Computed values

crystal	space group	case	theory	remark	result	measured
lithium chloride	P6$_3$mc, no. 186	(11$\bar{2}$0) facet, t$_{film}$ = 5.9 Å	HSE06+D3(BJ)	-	theoretical smallest direct gap 7.051 eV	bulk LiCl (rock-salt, Fm-3m): band gap 9.5 eV (approximate)
Al2PN	P-4m2	-	PET-OMat-S (machine-learned potential)	-	volume 15 Å³ per atom	-
LaB$_5$C	P4mm, no. 99	-	optB88-vdW	doubtful: it includes the strain energy of another functional's geometry	energy of formation -0.4 eV per atom	-
YGa$_4$AlN$_6$	Cm, no. 8	-	PBE0@PBE	-	theoretical widest gap near the Fermi level 4.080 eV; theoretical gap between filled and empty levels 4.080 eV	-
YScAlN3	P3m1	-	PET-OMat-S (machine-learned potential)	without LO-TO splitting	top optical phonon 649 cm⁻¹	-
niobium diselenide	-	free-standing 2D crystal	DFT (PBEsol)	-	work function 5.6 eV	-
Si3C	P3m1	-	DFT (PBEsol)	-	density of states within about 0.4 eV of the Fermi level 0.231 states/eV per atom	-
ordered Ge$_{0.4}$Si$_{0.6}$	C2/m, no. 12	(001) facet, 5.4 Å layer with hydrogen surface passivation	r2SCAN meta-GGA	-	theoretical smallest direct gap 2.432 eV	-
PdNiGe	Amm2, no. 38	(010) facet, t$_{film}$ = 16.6 Å	DFT (PBE)	-	work function 4.6 eV	-
SnCuO2	P4mm	sheet, 1 layer	PBE+D3(BJ)	-	cleavage energy 0.4 J/m²	-
Nb$_4$C$_3$N	P$\bar{6}$m2, no. 187	W$_{\mathrm{Nb}}$ defect (next to 6 C), with 25% tungsten	r2SCAN meta-GGA	-	lattice constant a 5.985 Å; lattice constant c 2.858 Å; mean distance from the doped site to its 6 nearest neighbours 2.211 Å; change in volume per atom -2.647 %	-
Ca2SnGe	Amm2	(010) surface, 9.4 Å film	DFT (PBE)	-	density of states within about 0.2 eV of the Fermi level 0.653 states/eV per atom	-
Ti2NbVO8	P1	neutral Nb-on-Ti antisite (site 2 of 2), 36-atom cell, from the pure elements	r2SCAN meta-GGA	doubtful: it includes the strain energy of another functional's geometry	defect formation energy 1.4 eV	-
β-Sn	I41/amd	(100) surface, 11.7 Å film	optB86b-vdW	doubtful: it includes the strain energy of another functional's geometry	surface energy 0.6 J/m²	Sn (I41/amd): mean surface energy 0.685 J/m² (at the melting point)
ε-FeSi-type nickel monosilicide	-	(001) facet, t$_{film}$ = 4.5 Å	r2SCAN meta-GGA	doubtful: it includes the strain energy of another functional's geometry	surface energy 1.0 J/m²	-
hexagonal close-packed rhodium	-	-	DFT (PBE)	-	lattice constant a 2.727 Å; lattice constant c 4.386 Å; density 12.10 g/cm³; mean distance to the nearest neighbour 2.700 Å; shortest distance between two atoms 2.700 Å	Rh (Fm-3m): density 12.41 g/cm³ (wrought metal)
CaBe2Ge2	P4/nmm	(100) surface, 8.1 Å film	PBEsol+D3(BJ)	-	theoretical band gap 0.0 eV	-
Ga$_4$PN$_3$	P$\bar{4}$3m, no. 215	C$_{\mathrm{N}}$ defect, 1 out of 12	DFT-LDA	-	substitution energy 3.1 eV	-
Sc$_2$AlN$_3$	P$\bar{3}$m1, no. 164	-	DFT (PBE)	-	lattice constant a 3.105 Å; lattice constant c 7.553 Å; density 4.183 g/cm³; mean distance to the nearest neighbour 2.174 Å; shortest distance between two atoms 2.121 Å	-
SnO2	P3221	-	HSE06 hybrid DFT	-	theoretical smallest direct gap 3.424 eV	SnO2 (tetragonal, P42/mnm): band gap 3.54 eV (300 K)
WAsBr	P6$_3$mc, no. 186	free-standing 2D crystal, layer number N = 1	DFT-LDA	doubtful: it includes the strain energy of another functional's geometry	energy of formation -0.1 eV per atom	-
WN	P3m1	neutral N vacancy, under +1% of biaxial strain in the (0001) plane, 36-atom cell, W-rich	DFT (PBEsol)	-	defect formation energy -0.6 eV	-
CaMg$_2$Bi$_2$	P$\bar{3}$m1, no. 164	(11$\bar{2}$0) facet, t$_{film}$ = 7.2 Å	HSE06 hybrid DFT	-	theoretical band gap 0.8 eV	-
Pb3S2Se	I4/mmm	-	DFT-LDA	doubtful: the gap is so narrow that the bands may be crossed or inverted	theoretical band gap 0.1 eV	-